First-principles data

Q: What does HSE06 on r2SCAN geometries give for a metal with a share of the trapped electrons at an O vacancy (charge 0) in amorphous Ga-Zn oxide (Ga:Zn = 1:2) (remark: such values missed their lab check; a learned potential made the glass)?
A: The size of the quadrupole coupling C_Q of ⁶⁷Zn (mean over 4 sites where that is Zn) is 20.0 MHz, the size of the quadrupole coupling C_Q of ⁶⁷Zn (lowest of 4 sites where that is Zn) is 9.1 MHz, the size of the quadrupole coupling C_Q of ⁶⁷Zn (highest of 4 sites where that is Zn) is 38.3 MHz and the scatter (1σ) of the size of the quadrupole coupling C_Q of ⁶⁷Zn (over 4 sites where that is Zn) is 13.7 MHz.

Q: What does transition-state theory on optB88-vdW//r2SCAN+rVV10 give for the reaction Mo(MeCp)(CO)2(NO) → Mo(MeCp)(CO)(NO)* + CO (Mo(MeCp)(CO)2(NO) = dicarbonyl(methylcyclopentadienyl)(nitrosyl)molybdenum) at a full inhibitor layer of acetic acid (bound by AcOH + NH2* → C2H3O2* + NH3; 4.3 per nm²) on amorphous Si3N4 with 4.3 NH2 and 4.3 NH per nm² (1.16 nm² cell, gas at 10 Pa) (remark: not checked against measurements; an unconfirmed saddle; its edge-sharing tetrahedra may be unusually reactive; one patch of a glass that a learned potential made; the slab has a lower form; with estimated vibrations)?
A: The log10 of the rate constant of the reaction from the adsorbed state in s⁻¹ (250 °C) is -13.3.

Q: What does r2SCAN+rVV10 give for the reaction O(surface) + F2(g) → 2 F(surface) + 1/2 O2(g) on fluorinated α-Al2O3(0001), with 15.3 bridging F per nm², after replacing 0.7 O per nm² by 2 F each (1.37 nm² cell) (remark: not checked against measurements; a rebuilt layer, which a real surface needn't reach)?
A: The mean reaction energy (from zero up to this coverage) is -3.27 eV.

Q: What does r2SCAN-D4//ωB97X-D3(BJ) give for dissociative electron attachment to gas-phase HfF4(py) yielding HfF4⁻ and pyridine (py: pyridine) (remark: not checked against measurements)?
A: The thermochemical threshold energy at 0 K is 0.68 eV.

Q: What does HSE06 on r2SCAN+rVV10 geometries give for polar orthorhombic (Pca21) HfO2 with Lu on 6.25% of the cation sites and compensating vacancies on 1.56% of the O sites (stress-free, one quasi-random Hf30Lu2O63 cell, uniform polarization reversal with oxygen crossing the cation planes, through Pbcm) (remark: not checked against measurements)?
A: The switching barrier is 197.8 meV per formula unit.

Task: estimate the r2SCAN on HSE06 geometries result for the point defect N_i in 4H-carborundum (4H polytype, charge 0, spin 1/2, about Cs symmetry, nucleus: C with 4 Si at 1.85 to 1.90 Å, 2.78 Å from the atom with the most spin, mean of 4 alike).
Answer: net spin on the atom (in its Voronoi cell) 0.025 electrons

Task: estimate the ωB97M-V//ωB97X-D3(BJ) result for the gas-phase dissociation Zr(NMe2)(OH)2⁻ → Zr(NMe2)(OH) + OH⁻ (remark: not checked against measurements; a ground state's spin is unsure; spin-contaminated; more diffuse functions might bind the anion more).
Answer: dissociation energy at 0 K 4.16 eV

Q: What does HSE06 ΔSCF give for an O atom (bonded to 2 Al at 1.76 to 1.91 Å and 1 In at 2.11 Å; 0.9 Å into the amorphous Al2O3 from the interface) in a stack of amorphous InGa3Zn2O8 with an amorphous Al2O3 overlayer (remark: atoms' shifts narrowly missed their lab check; one small model of the interface; includes this model's interface dipole)?
A: The core-level O 1s binding-energy shift (relative to the mean line inside the amorphous InGa3Zn2O8) is -0.21 eV.